Computed values

According to PBEsol, a neutral vacant Al site (site 1 of 6) in monoclinic ordered AlP0.5As0.5 (space group Cm, #8) (calculated in a cell of 48 atoms) has an average outward breathing displacement of the defect's nearest neighbours of -0.163 Å and a greatest distance moved by any host atom of 0.403 Å.
At the PBE level, a neutral O vacancy (3-fold site) in monoclinic ZrO2 (space group P21/c) (24-atom cell) shows an average outward breathing displacement of the defect's nearest neighbours of -0.001 Å and a greatest distance moved by any host atom of 0.090 Å.
According to PBEsol, a neutral Ti vacancy in TiPdGe (space group P31m) (27-atom cell) has an average outward breathing displacement of the defect's nearest neighbours of 0.005 Å and a greatest distance moved by any host atom of 0.561 Å.
According to PBE, a neutral vacant Co site in tetragonal LuCoMnSi2 (space group I-4m2, #119) (calculated in a cell of 25 atoms) has an average outward breathing displacement of the defect's nearest neighbours of -0.083 Å and a greatest distance moved by any host atom of 0.083 Å.